{"formula": "ZrTaC", "sg": "P3m1", "xc": "DFT-PBEsol", "near-Fermi-level density of states (DOS, window half-width ≈ 0.2 eV) [states/eV per atom]": 1.013, "mean Fermi speed [10⁵ m/s]": 2.753}